anatase TiO2 (I41/amd) doped with Ta on 3.12% of the Ti sites (9.1×10²⁰ cm⁻³), periodic array of neutral dopants, at the undoped r2SCAN lattice
functional: DFT (r2SCAN)
remark: not checked against measurements
SOC-induced change in EF − E_CBM (undoped host, rigid-band approximation, same electron concentration): 0.000 eV

a-Hf0.5Zr0.5O2 on a-SiO2, O atom (bonded to 1 Zr at 1.90 Å and 1 Hf at 1.96 Å with an angle of 155°; 3.6 Å from the defect's centre; 1.3 Å into the amorphous Hf0.5Zr0.5O2 from the interface) at an O vacancy (charge 0; 2.7 Å into the amorphous Hf0.5Zr0.5O2 from the interface) in a stack
functional: PBEsol ΔSCF on HSE06 geometries
remark: atoms' shifts narrowly missed their lab check; one small model of the interface
change in the same atom's O 1s binding energy on introducing the defect: 0.20 eV
initial-state part of the defect-induced O 1s BE shift (same atom, with vs. without the defect): 0.19 eV
final-state term of ΔEB(O 1s) relative to the same atom in the defect-free model: 0.01 eV

InAl7N8 (space group #8), Zn interstitial (Zn_i), an ordered alloy, with chemical potentials relative to the elements of -0.03 eV for Zn
functional: r2SCAN with HSE06 band edges
remark: a lower state may be missing; not checked against measurements
charge-state -1 formation energy (EF at the VB maximum): 12.06 eV
charge-state -2 formation energy (EF at the VB maximum): 16.91 eV

a-SiO2 with 4.1 surface OH sites per nm², band of the O-H stretch of OH bonded to Si (2 modes per cell) at the reacting site before the step O-H* + SiMe3(NC4H8) → O-SiMe2(NC4H8)* + CH4, 1.5 nm² cell
functional: DFT-PBEsol
remark: such values missed their lab check in r2SCAN+rVV10; one small patch, and a learned potential made the glass
intensity-weighted average harmonic wavenumber: 3741 cm⁻¹

amorphous indium gallium zinc oxide with an atomic ratio of In:Ga:Zn = 1:3:6, H on metal at an O vacancy holding one H (charge +1)
functional: DFT (r2SCAN)
remark: such values missed their lab check, which had only other elements; a learned potential made the glass; some sites include a lasting rearrangement of the glass
mean abs(C_Q) for ²H over 24 sites: 0.060 MHz
²H quadrupole coupling e²qQ/h (C_Q), smallest magnitude among 24 sites: 0.025 MHz
max. absolute ²H QCC (C_Q, 24 sites): 0.088 MHz
standard deviation (1σ) of the magnitude of the ²H quadrupolar coupling constant C_Q over 24 sites: 0.017 MHz
magnitude of the ²H quadrupole coupling constant C_Q (e²qQ/h), mean of 10 sites bonded to 1 Ga and 1 Zn: 0.065 MHz
average of abs(C_Q) for hydrogen-2 over the 7 sites where it is bound to 2 Zn: 0.060 MHz

added Nb atom in a-Hf41Si11N48, relaxed from the largest voids, mean over sites
functional: DFT (r2SCAN)
remark: a learned potential made the glass
q_Bader(Nb) at the energy minimum: 1.09 e
V_Bader(Nb) at the energy minimum: 15.7 Å^3
Nb magnetic moment at the energy minimum: 0 μB
first-neighbour distance of the Nb atom at its local energy minimum: 2.15 Å

amorphous indium gallium zinc oxide with an atomic ratio of In:Ga:Zn = 1:1:4, Zn atom (bonded to 4 O; 3.26 Å from the defect) at an O vacancy holding one H (charge +1; as H on metal; the missing O was bonded to 2 In and 2 Zn; nearest metals In at 1.9 Å, Zn at 2.0 Å, Zn at 2.2 Å, In at 3.0 Å and Ga at 3.0 Å)
functional: HSE06 on r2SCAN geometries
remark: such values missed their lab check; a learned potential made the glass
⁶⁷Zn NQCC (C_Q): 39.0 MHz

the gas-phase abstraction Sn(CH3)4 + OH → Sn(CH2)(CH3)3 + H2O
functional: PW6B95-D3(BJ)//ωB97X-D3(BJ)
remark: the same calculation in ωB97M-V missed its lab check on activation energies
enthalpy barrier at 298 K with respect to the free reactants on the doublet potential energy surface: -10.9 kJ mol⁻¹

zinc-blende GaAs (space group F-43m), W on Ga's site, charge 0, spin 1/2, about D2d symmetry, nucleus: Ga with 4 As at 2.45 to 2.47 Å, 4.02 Å from the atom with the most spin, mean of 4 alike
functional: DD-PBE0 on HSE06 geometries
remark: the ground state is unsure; the isotropic part lacks core polarization
⁶⁹Ga isotropic hyperfine coupling: 145 MHz
dipolar hyperfine coupling T(⁶⁹Ga) (A∥ = A_iso + 2T): 6.42 MHz

Al3Sc (space group Pm-3m), L12 structure, under a constant hydrostatic tension of 2 GPa, in tension along [100], other stresses relaxed, stress and strain counted from the hydrostatic state
functional: DFT (r2SCAN)
true stress σ at a tensile strain of 1%: 1.80 GPa
true stress σ at a tensile strain of 2.5%: 4.33 GPa
true stress σ at a tensile strain of 5%: 7.98 GPa
true stress σ at a tensile strain of 7.5%: 10.9 GPa
true stress σ at a tensile strain of 10%: 12.8 GPa

Si2H6(ads) → SiH3SiH2(ads) + H(ads) on Mo(321) at a Si precoverage of 5.4 nm⁻², 1.11 nm² cell
functional: harmonic transition-state theory on optB88-vdW//rev-vdW-DF2
remark: the same calculation in rev-vdW-DF2 missed its lab check on clean surfaces' barriers
log10 of the reactive sticking probability at 300 °C: 0.0

aqueous equilibrium [Sb(OH)6]⁻ + C2H2O4 ⇌ [Sb(C2O4)(OH)4]⁻ + 2 H2O, ligand, in any protonation state: oxalate
functional: ωB97M-V/C-PCM//B3LYP-D4 with no outer waters
remark: not checked against measurements, and ωB97M-V/SMD's mean absolute error on binding constants is 9.3 log units
log10 equilibrium constant (25 °C): 12.3

Ti5Si3 (pentatitanium trisilicide) (space group #193), Mn5Si3-type structure, in tension along [0001], other stresses relaxed
functional: DFT (r2SCAN)
remark: run without spin, though a magnetic state lies lower at the highest stress; past the first instability in r2SCAN
volumetric strain at a tensile strain of 10%: 7.5 %
volumetric strain at a tensile strain of 12.5%: 9.3 %
volumetric strain at a tensile strain of 15%: 11.0 %
volumetric strain at a tensile strain of 17.5%: 12.7 %
volumetric strain at a tensile strain of 20%: 14.2 %
volumetric strain at a tensile strain of 22.5%: 15.5 %

polar orthorhombic (Pca21) Hf0.5Zr0.5O2 with Ca on 6.25% of the cation sites and compensating vacancies on 3.12% of the O sites, (001) film at 0% biaxial strain, one quasi-random Hf15Zr15Ca2O62 cell, uniform polarization reversal through the tetragonal structure
functional: r2SCAN+rVV10
remark: not checked against measurements
switching barrier Eb: 43.3 meV per formula unit
energy of the polarization-reversed state with respect to the starting state, for a fixed dopant arrangement: 40.0 meV per formula unit
Ps = ΔP/2 along the c axis: 41.8 μC/cm2

GaN (gallium mononitride) (space group #186), cleavage through a sheet of interstitial Li in the (10-10) plane, wurtzite structure, 1.51 Li per nm² or 1 per 4 primitive cells of the plane, neutral cell, cut between atomic planes 1.84 Å apart, with Ga and N outermost on both sides
functional: DFT (r2SCAN)
unrelaxed cleavage energy at full separation: 4.173 J/m²

adlayer of Me-amd on Al/Cu-terminated η2-CuAl(001) (axes b < c < a), 1.23 nm² cell, Me-amd: N,N'-dimethylacetamidinate
functional: rev-vdW-DF2
remark: not checked against measurements
adlayer energy of formation normalized per adsorbate, 0.8 adsorbates per nm², reference gases CH4, NH3 and H2: 2.12 eV
adlayer energy of formation normalized per adsorbate, 1.6 adsorbates per nm², reference gases CH4, NH3 and H2: 2.18 eV
adlayer energy of formation normalized per adsorbate, 2.4 adsorbates per nm², reference gases CH4, NH3 and H2: 2.26 eV
adlayer energy of formation normalized per adsorbate, 3.2 adsorbates per nm², reference gases CH4, NH3 and H2: 2.49 eV
adlayer energy of formation normalized per adsorbate, 4.1 adsorbates per nm², reference gases CH4, NH3 and H2: 3.06 eV

atomic N adsorbed on 4H-SiC(000-1), with one H on each top C atom, coverage 1.02 per nm²
functional: ωB97M-V//r2SCAN+rVV10
remark: not checked against measurements; a bond of the surface opens
ΔE_ads (negative means binding): -2.06 eV
energy of adsorption from half an isolated N2 molecule: 2.95 eV

in-plane Cu diffusion at the Al(111)/TiN(111) coincidence interface (Ti-terminated TiN), matched at 13:12 surface cells, rotated by 16.1°, TiN strained by -1.7% and -1.7%
functional: DFT-PBEsol
remark: the same calculation in r2SCAN missed its lab check; an idealized interface
relative stability of substitutional Cu (energy above the lowest-energy Cu state there): 0.00 eV
ΔE(Cu_Al–V_Al) vs. the lowest-energy Cu configuration there: 0.58 eV
relative stability of the Cu interstitial/interstitialcy (energy above the lowest-energy Cu state there): 0.54 eV

alpha-quartz germanium(IV) oxide (space group #152), pair made of a N-for-O substitution and the H interstitial (N_O–H_i), charge +1, C1 symmetry, local vibrational mode: the highest of 3, mainly a stretch of N-H
functional: DFT (r2SCAN)
fractional contribution of the defect's hydrogen atom to the kinetic energy of the mode: 0.93
fractional contribution of the defect's nitrogen atom to the kinetic energy of the mode: 0.07
angle between the c axis and the displacement of the defect H atom: 88 °

polar orthorhombic (Pca21) HfO2 with Y on 6.25% of the cation sites and Nb on 6.25% of the cation sites, (001) film at -2% biaxial strain, one quasi-random Hf28Y2Nb2O64 cell, uniform polarization reversal with oxygen crossing the cation planes, through Pbcm
functional: DFT-PBEsol
remark: the same calculation in r2SCAN+rVV10 missed its lab check; real films switch at far lower fields
intrinsic Ec from the steepest slope of the path (forward): 21.1 MV/cm
intrinsic coercive field for backward switching, from the steepest slope of the energy path: 21.5 MV/cm

amorphous indium gallium zinc oxide with an atomic ratio of In:Ga:Zn = 1:4:1, O atom (neighbours Ga at 1.83 Å (which has 4 O), Ga at 1.87 Å (4 O), Ga at 2.02 Å (6 O); 3.39 Å from the defect) at an O vacancy (charge +2; the missing O was bonded to 1 In and 2 Ga; nearest metals Ga at 2.6 Å, In at 2.7 Å, Ga at 3.1 Å, Ga at 3.3 Å and Zn at 3.4 Å), 1 eV broadening, energy scale calibrated to ZnO's measured peak
functional: LAK with a full core hole on r2SCAN geometries
remark: not checked against measurements; a learned potential made the glass; includes a lasting rearrangement of the glass
oxygen K-edge photoabsorption cross section at peak 1 of 2: 1.23 Mb
O K-edge XAS intensity at the top of peak 2 of 2 (as a cross section): 0.93 Mb

pristine (001) facet of m-HfO2, F atom (in F3Si; bonded to Si, and to Hf of the surface) of reacted SiF4 (split into F3Si (on Hf and O) and F (on Hf)), coverage 0.95 per nm²
functional: HSE06 ΔSCF on r2SCAN+rVV10 geometries
remark: not checked against measurements; the surface is metastable, as it has a lower form; other products may be lower
F 1s binding energy shift relative to F bonded to Si in gas-phase SiF4: -0.56 eV

CuAu-I ordered InGaAs2 (space group P-4m2), C on As's site next to Sn on In's site, In and Ga in alternate (001) planes (the real alloy is mostly random), charge 0, Cs symmetry, local vibrational mode: the 3rd highest of 3, mainly a stretch of In-C
functional: HSE06 at r2SCAN's lattice
harmonic vibrational frequency (64-site supercell, single k-point): 497 cm⁻¹

MgZnO2 (space group #26), B interstitial (B_i), an ordered alloy
functional: r2SCAN with HSE06 band edges
remark: a lower state may be missing
ZPL for capture of a valence-band hole (initial charge state +1): 2.35 eV
Franck–Condon relaxation energy on hole trapping by the +1 charge state: 1.37 eV
full width at half maximum of the emission band at 300 K for hole capture at charge +1: 0.74 eV

aqueous cleavage of the Sn-O bond of Sn(CH3)2(OH)-OSn(OH)2CH3 (a cluster model of a tin-oxo resist) by HF with H3O⁺, 3 further explicit waters, etchant at 1 mol/L, its parts already together, a path on which the metal first binds the new group
functional: ωB97M-V/C-PCM//B3LYP-D4
remark: this method missed its lab check; the change with temperature is unreliable; a lower path may exist; the metal has fewer neighbors than in many solids, so may react far more easily than its film; the metal may hold too few waters; ωB97M-V's barriers on metals are below measured ones; forms with a further bridge, which can be much lower, were left out
log₁₀(k_TST/s⁻¹) per bond (80 °C, [preassociated etchant] = 1 M): 9.3

MgO (magnesium monoxide) (space group #225), Ni-for-Mg substitution (Ni_Mg), in its lowest form at each charge
functional: DFT (r2SCAN)
remark: the supercell may bias an open shell's anisotropy; not checked against measurements
lowest principal value of the force dipole tensor at defect charge q = -1, Fermi level at the top of the valence band (positive when it dilates the crystal): 0.8 eV
middle of the three eigenvalues of the elastic dipole P, charge state q = -1, Fermi level pinned at the VBM, P > 0 for expansion: 5.1 eV
most positive principal value of the elastic dipole tensor for charge state -1, Fermi level pinned at the VBM (positive for an expansive defect): 6.0 eV

(110)-oriented ZnF2 surface, reaction Zn* + 2 F* + en(g) → Zn vacancy + ZnF2(en)(g) (en = ethylenediamine) at a top Zn atom (originally bonded to 5 F), 1.65 nm² cell
functional: ωB97M-V//r2SCAN+rVV10
remark: not checked against measurements
ΔE_rxn per atom removed (overall reaction): 2.21 eV

gaseous LuS, name: lutetium monosulfide
functional: G0W0@ωB97X-D3(BJ)//ωB97X-D3(BJ)
remark: not checked against measurements
binding energy of occupied level 1, counted from the highest, with levels of like energy grouped: 7.1 eV
binding energy of occupied level 2, counted from the highest, with levels of like energy grouped: 8.4 eV
binding energy of occupied level 3, counted from the highest, with levels of like energy grouped: 8.8 eV
binding energy of occupied level 4, counted from the highest, with levels of like energy grouped: 9.2 eV
binding energy of occupied level 5, counted from the highest, with levels of like energy grouped: 16.4 eV
binding energy of occupied level 6, counted from the highest, with levels of like energy grouped: 16.7 eV

cubic diindium trioxide, Be-for-In substitution (Be_In), charge +1, spin 1, on the In site with 6 O at a mean 2.19 Å, about C1 symmetry, nucleus: In with 6 O at 2.14 to 2.32 Å, 2.14 Å from the atom with the most spin
functional: hybrid DFT (HSE06)
remark: a lower, rearranged state exists; the sign means little, as η is near 1
quadrupolar coupling constant CQ of ¹¹⁵In: 55.1 MHz
quadrupolar asymmetry parameter ηQ: 0.95

a-In-Zn-O (cation ratio In:Zn = 1:5), 60 Zn atoms, defect-free, quenched sample 5
functional: DFT (r2SCAN)
remark: not checked against measurements; a learned potential made the glass
average initial-state Zn 1s binding energy shift of the 52 atoms coordinated by 4 O, relative to the average over all Zn atoms: 0.03 eV
average initial-state Zn 1s binding energy shift of the 8 atoms coordinated by 5 O, relative to the average over all Zn atoms: -0.18 eV

(01-12)-oriented InF3 surface, ligand transfer F* + Ga(NMe2)3 → NMe2* + GaF(NMe2)2, which hands NMe2 to a top In atom (originally bonded to 6 F), 1.17 nm² cell
functional: r2SCAN+rVV10
remark: not checked against measurements
adsorption energy of the reactant in the initial state, negative when bound: -3.05 eV
E(adsorbed products) − E(separated reactants): -2.33 eV
reaction energy from the separated reactants to the separated products, in the surface's lowest form found: -0.45 eV

the reaction Co(Me-amd)2* → Co(CH3NC(CH3)NCH2)(Me-amd)* + H* on Co/Si-terminated CoSi(100) precovered with 2.6 Me-amd per nm², 1.56 nm² cell, Me-amd: N,N'-dimethylacetamidinate
functional: harmonic transition-state theory on r2SCAN+rVV10//rev-vdW-DF2
remark: the same calculation in rev-vdW-DF2 missed its lab check on clean surfaces' barriers; the surface itself rearranges; the energy of spin polarization is rev-vdW-DF2's; the layer rearranges into a higher form than its reference, and a lower one may exist; any barrier to entering the layer is left out; the slab's lower magnetic state isn't used; may be too fast, as any rise to the separated fragments isn't counted; may be bound too weakly, as this method favours another spin
log10(reaction probability per collision from the gas) at 300 °C, site blocking by the layer ignored: -7.4